Computed values

Calculations on an In atom (neighbours O at 2.03, 2.12, 2.26 and 2.27 Å; H at 1.74 Å; nearest metal In at 3.15 Å; 1.74 Å from the defect) at an O vacancy holding two H (charge 0; as two H on metals; the missing O was bonded to 4 In; nearest metals In at 2.1 Å, In at 2.4 Å, In at 2.7 Å, In at 2.8 Å and In at 3.5 Å) in amorphous In$_2$O$_3$ with LAK ΔSCF on r2SCAN geometries (remark: not checked against measurements; a learned potential made the glass; includes a lasting rearrangement of the glass) yield an In 3d core-level binding energy shift relative to the In average in the defect-free film of 0.35 eV.